Calculated properties

Formula	Space group	Case	Method	Remark	Result
bare Ru(0001)	-	C atom (bonded to H and 2 C, and to Ru of the surface; one of 2 alike) of intact adsorbed pyridine, coverage 0.99 per nm²	PBEsol ΔSCF on r2SCAN+rVV10 geometries	not checked against measurements	core-level C 1s binding-energy shift (relative to C bonded to H and 2 C in gaseous pyridine, 1.39 and 1.39 Å from its heavy neighbours, after adding the adsorbate-free surface's work function) -1.31 eV
CH<sub>3</sub>CCHCCH<sub>2</sub>* dissociation to CH<sub>3</sub>CCHCCH* + H* on the NiSi(111) surface exposing both Ni and Si	-	-	rev-vdW-DF2	this method missed its lab check	transition-state energy relative to the adsorbed reactant 1.01 eV
initially bare Si(100), with buckled dimers (p(2×2)), after adsorbing 1.7 HCl per nm²	-	1.18 nm² cell	RPBE//r2SCAN+rVV10	r2SCAN+rVV10 missed its lab check on level shifts	change in the vacuum level from the unmodified surface, with potentials aligned deep in the slab 0.19 eV
electron-induced heterolytic cleavage AsCl<sub>2</sub>Br → AsClBr⁺ + Cl⁻ in the gas phase	-	-	r2SCAN-D4//ωB97X-D3(BJ)	not checked against measurements	thermodynamic threshold energy at 0 K 8.09 eV
gas-phase dissociative electron attachment e⁻ + PH2(OiPr) → PH2⁻ + OiPr	-	-	B2GP-PLYP-D3(BJ)//ωB97X-D3(BJ)	not checked against measurements	thermodynamic threshold energy at 0 K 2.28 eV
3C-SiC	No. 216	W-for-C substitution, +2 charge state, W displaced from the lattice site on relaxation, without phonon–carrier scattering	PBEsol (partly with r2SCAN force constants) + T-matrix and Boltzmann transport	the same calculation in r2SCAN missed its lab check on dopants that give free carriers; the defect's scattering is probably a little low; may not be converged in the phonon mesh; from a small supercell, whose images affect the defect strongly	critical defect concentration for a 10% drop in κ<sub>L</sub> at 300 K 1.1e+18 per cm³; critical defect concentration for a 50% drop in κ<sub>L</sub> at 300 K 2.2e+19 per cm³
electron-induced heterolytic cleavage POF → PO⁺ + F⁻ in the gas phase	-	-	r2SCAN-D4//ωB97X-D3(BJ)	not checked against measurements	thermodynamic threshold energy at 0 K 10.90 eV
NH<sub>2</sub>/NH-terminated β-Si<sub>3</sub>N<sub>4</sub>(0001) (6.0 NH<sub>2</sub> nm⁻², 6.0 NH nm⁻²)	-	band of the antisymmetric Si-C stretch of CH3 bonded to Si (mixed with the rock of CH3 bonded to Si; skeletal bend at Si bonded to two C, Cl and N; one mode per cell) at the reacting site after the step N-H* + SiMe3Cl → N-SiMe2Cl* + CH4, 1.5 nm² surface cell	r2SCAN+rVV10	the product may have lower forms	d<sub>avg</sub> of the bonds involved in the stretching mode 1.858 Å; Cartesian interatomic force constant along the bond 15.3 eV/Å²; weight of the assigned motion in the band 41 %
Ti(NH<sub>2</sub>)Br<sub>3</sub>* dissociation to Ti(NH)Br<sub>3</sub>* + H* on the TiN(100) surface exposing both N and Ti	-	-	harmonic transition-state theory on r2SCAN+rVV10//rev-vdW-DF2	the same calculation in rev-vdW-DF2 missed its lab check on barriers	decadic logarithm of the forward rate coefficient in s⁻¹ at 200 °C -0.3; decadic logarithm of the forward rate coefficient in s⁻¹ at 300 °C 2.0; decadic logarithm of the forward rate coefficient in s⁻¹ at 400 °C 3.6; log10 of the reverse reaction rate per site in s⁻¹ at unit coverages and 300 °C 6.1
N_O defect in a-In-Zn-O (In/Zn = 1/3)	-	at the oxygen position bound to zinc at 1.93, 2.02 and 2.03 Å and to indium at 2.11 Å before defect formation	HSE06 (relaxed in HSE06)	a learned potential made the glass; not checked against measurements, and a related check on crystals missed; one site in one model	charge-state transition level (1+/0) under the CBM 0.62 eV; charge-state transition level (0/1-) under the CBM 0.76 eV; charge-state transition level (1+/1-) referenced to the VBM 1.43 eV; charge-state transition level (1+/0) referenced to the VBM 1.50 eV; charge-state transition level (0/1-) referenced to the VBM 1.36 eV
Hf-substituted IrSi(011) (Si-terminated, one Si → Hf, site depth 1.5 Å)	-	lattice constants ordered b < a < c	BEEF-vdW on rescaled rev-vdW-DF2 geometries	the same calculation in rev-vdW-DF2 missed its lab check on pure metals; a whole plane shifted sideways, so it may depend on the slab's size	substitutional formation energy E<sub>form</sub> (Hf supplied by solid hafnium, Si removed to solid silicon) 0.56 eV
AlH<sub>2</sub>Cl* dissociation to AlHCl* + H* on the RhAl(110) surface exposing both Al and Rh	-	-	harmonic transition-state theory on RPBE//rev-vdW-DF2	an earlier saddle may be higher	decadic logarithm of the forward rate coefficient in s⁻¹ at 200 °C 12.9; decadic logarithm of the forward rate coefficient in s⁻¹ at 300 °C 12.9; decadic logarithm of the forward rate coefficient in s⁻¹ at 400 °C 12.9; log₁₀ of the surface reaction probability per collision from the gas phase at 300 °C 0.0
a-SiO<sub>2</sub> with a surface OH coverage of 4.1 per nm²	-	(1-ethyl-1,4-cyclohexadiene)(ethylbenzene)ruthenium adsorbed, surface cell area 1.45 nm²	transition-state theory on r2SCAN+rVV10	not checked against measurements; one patch of a glass that a learned potential made; the reference surface relaxed to a lower form; the slab has a lower form	Arrhenius parameter E<sub>a</sub> of molecular desorption at 250 °C 1.12 eV; log10 of the prefactor of molecular desorption in s⁻¹ at 250 °C 18.8; decadic logarithm of the molecular desorption rate constant in s⁻¹ at 150 °C 5.3; decadic logarithm of the molecular desorption rate constant in s⁻¹ at 250 °C 7.9; decadic logarithm of the molecular desorption rate constant in s⁻¹ at 350 °C 9.6; decadic logarithm of the molecular desorption rate constant in s⁻¹ at 450 °C 10.9
isolated Xe atom on a free-standing pristine graphene sheet	-	-	HSE06-D3(BJ) on r2SCAN+rVV10 geometries	r2SCAN+rVV10 missed its lab check on the few such cases measured; bonds of the sheet break open; partly strain, at r2SCAN+rVV10's lattice constant	relative energy of the membrane-crossing TS (free gas + sheet = 0) 20.86 eV; ΔE‡ for passage through the sheet from the physisorption well 21.06 eV
rock salt AlN with compensating vacancies on 2.08% of the cation sites and compensating vacancies on 2.08% of the N sites	-	no external stress, supercell composition Al<sub>47</sub>N<sub>47</sub>	r2SCAN+rVV10	-	unit-cell edge length a 4.040 Å
interstitial H at the coincidence interface of RhAl(110) with O-terminated α-quartz SiO2(0001)	-	one solute atom per 1.25 nm², matched at 10:6 surface cells, rotated by 0°, SiO2 strained by 0.9% and -1.1%	RPBE	not checked against measurements; an idealized interface, with no sites tried inside the SiO2; the partner has distorted	segregation energy at the most stable site, relative to an interstitial site in bulk RhAl (negative = favourable) -1.82 eV
the aqueous conversion of [Zn(C4H5O6)(H2O)4]⁺ (octahedral, singlet, ligand bound by 1 alcohol OH and 1 carboxyl O, protonated at alcohol O, carboxyl O and coordinated alcohol O) to [Zn(C4H5O6)(H2O)3]⁺ (trigonal bipyramidal, singlet, ligand bound by 1 alcohol OH and 1 carboxyl O, protonated at alcohol O, carboxyl O and coordinated alcohol O)	-	balanced by liquid water; ligand, in any protonation state: L-tartrate	ωB97M-V/SMD//B3LYP-D4 with no outer waters	not checked against measurements	standard-state Gibbs free energy change (25 °C) 21.5 kJ/mol
monoclinic Ga<sub>2</sub>O<sub>3</sub>	-	Cl-for-O substitution, +1 charged defects at 1 × 10²⁶ m⁻³, on the 3-coordinated O site linking two Ga-centered octahedra, ignoring scattering by free electrons and holes	r2SCAN + T-matrix and Boltzmann transport	this method missed its lab check on dopants that give free carriers; the longest shear waves are probably too slow	average defect scattering rate of 1 THz phonons from mass contrast alone 0.0060 ns⁻¹
bare Si(100), with buckled dimers (p(2×2)) versus amorphous Si3N4 with 4.3 NH2 and 4.3 NH per nm²	-	initial uptake of Si2H6 with no inhibitor, precursor partial pressure 10 Pa	transition-state theory on r2SCAN+rVV10 (no better than guessing on published processes)	this method missed its lab check on sticking probabilities; first steps on ideal surfaces, not a film's selectivity; one patch of a glass that a learned potential made; the slab has a lower form; this approach missed its lab check on selectivity; uptake on Si3N4 may be too low	rate of uptake on bare silicon normalised to that on Si<sub>3</sub>N<sub>4</sub> (log10 of the ratio, 400 °C) 9.3
dissociative attachment (e + Pd(OH) → OH⁻ + Pd, gas phase)	-	-	CCSD(T)//ωB97X-D3(BJ)	not checked against measurements	thermodynamic threshold energy at 0 K 0.56 eV
the reaction CH3CH* → CH2CH* + H* on N-terminated ε-TaN(10-11)	-	-	rev-vdW-DF2	the barrier may be too low, as DFT didn't follow the whole path	d<sub>TS</sub>(C-H), breaking bond 1.81 Å; imaginary frequency of the transition state (magnitude, rigid slab) 316 1/cm; q<sub>ads</sub>(TS), net Bader charge -0.96 e; zero-point vibrational energy correction to the forward reaction barrier -0.10 eV
a-HfO<sub>2</sub>-coated a-In<sub>3</sub>GaZn<sub>2</sub>O<sub>8</sub>	-	Hf atom (bonded to 7 O at 2.05 to 2.37 Å; 1.4 Å into the amorphous HfO2 from the interface) in a stack	PBEsol ΔSCF on HSE06 geometries	atoms' shifts narrowly missed their lab check; one small model of the interface; the frozen core made Hf's shifts 21% too large in test molecules	hafnium 4f binding energy minus its average over the interior of the amorphous HfO<sub>2</sub> layer 0.17 eV; initial-state ΔBE(Hf 4f) vs. mean line in the a-HfO<sub>2</sub> interior 0.17 eV; final-state contribution to the Hf 4f core-level shift relative to the mean line inside the amorphous HfO<sub>2</sub> 0.00 eV
O_i in the interfacial region of SiO<sub>2</sub> on Si(110)	-	2.0 Å into the Si from interface 1, bonded to 2 Si at charge 0	HSE06	one site in one model	total spin magnetic moment (q = 0) 0.00 Bohr magnetons; shortest bond length of the O atom, to Si, charge state 0 1.612 Å; IAO charge of the O atom, charge state 0 -0.92 e
P-doped puckered GeS monolayer, P on the S sublattice, free-standing	-	-	rev-vdW-DF2	a lower bound, as the guest's own compounds aren't counted; not checked against measurements	zero-charge formation energy under germanium-rich conditions, with phosphorus from black phosphorus 1.22 eV; zero-charge formation energy under sulfur-rich conditions, with phosphorus from black phosphorus 1.68 eV
the gas-phase dissociative electron attachment e⁻ + SiH2FI → SiH2F + I⁻	-	-	ωB97M-V//ωB97X-D3(BJ)	not checked against measurements	thermodynamic threshold energy at 0 K 0.34 eV
amorphous RuO<sub>2</sub> film on Ru(0001) bearing 3.8 OH/nm² (model of the native oxide on Ru)	-	tetrakis(dimethylamido)hafnium adsorbed on a full inhibitor layer of (dimethylamino)trimethylsilane (bound by SiMe3(NMe2) + H* → SiC3H9* + C2H7N; 2.5 per nm²), less one molecule per cell,, surface cell area 1.57 nm²	r2SCAN+rVV10	not checked against measurements; one patch of a glass that a learned potential made	E<sub>ads</sub> of the molecule (negative = bound) -1.06 eV
pristine (0001) face of the α polymorph of Al<sub>2</sub>O<sub>3</sub>	-	ordered monolayer of the carboxylic acid C13H23F3O2 (R-COOH → RCOO* + H*, R = 12,12,12-trifluorododecyl, H* on a surface anion), grafting density 3.83 molecules/nm², 3 per simulation cell	rev-vdW-DF2	includes a rearrangement of the surface; a surface atom has sunk, which raises the work function, and another form may be as low	number of gauche defects in the chains 0 per cell; average number of bonds formed with the substrate 1 per molecule; average O(molecule)–Al(surface) bond distance 1.81 Å
transition state for diffusion of N into the ferromagnetic Co(0001) surface	-	2.1 N/nm², most stable surface site ↔ most stable subsurface site within the top 2.15 Å	rev-vdW-DF2	-	N vibrational frequency (lower of two transverse modes, frozen lattice) 729 1/cm; higher frequency of the two N modes orthogonal to the reaction coordinate in a rigid host 731 1/cm
gaseous WOF4(OMe2)	-	name: (dimethyl ether)tetrafluorooxotungsten	ωB97M-V//ωB97X-D3(BJ)	-	contribution of tungsten 5d atomic orbitals to the molecular orbital holding the excess electron in the relaxed anion 71 %; contribution of fluorine 2p atomic orbitals to the molecular orbital holding the excess electron in the relaxed anion 23 %; proportion of the additional electron's orbital in the relaxed negative ion not described by the free atoms' occupied shells 6 %; RMS orbital radius of the additional electron in the relaxed negative ion 1.3 Å
amorphous InGaZnO<sub>4</sub> quenched at 3 K/ps	-	O atom (bonded to 3 In and 1 Zn at 2.03 to 2.20 Å), pristine, quenched model 2	r²SCAN	such values missed their lab check; a learned potential made the glass	C_Q(¹⁷O) -2.36 MHz; quadrupole asymmetry parameter η 0.51
ScAl<sub>3</sub>	No. 221	Mn-for-Al substitution	r²SCAN	-	Mn Bader charge -0.40 e; local magnetic moment on Mn 3.62 Bohr magnetons; relaxation volume ΔV<sub>rel</sub> 0.9 Å³; d<sub>min</sub>(Mn-Al) 2.82 Å; d<sub>min</sub>(Mn-Sc) 2.94 Å
electron-induced heterolytic cleavage AuCl<sub>3</sub> → AuCl<sub>2</sub>⁺ + Cl⁻ in the gas phase	-	-	ωB97M-V//ωB97X-D3(BJ)	not checked against measurements; a ground state's spin is unsure	thermodynamic threshold energy at 0 K 8.54 eV